Computed values

SrTiO₃ in non-crystalline form, reaction Ti-O + HCl → Ti-Cl + H-O of one molecule with one Ti-O bond, at one 1.8 Å bond picked for a low transition state, with the attacked Ti bonded to 5 O, and the leaving O to 2 Ti and 1 Sr at angles of 95° and 143° to the bond, before the molecule comes
functional: r2SCAN+rVV10
remark: a learned potential made the glass
Bader charge of the attacked Ti: 2.25 e
Bader charge of the leaving O: -1.20 e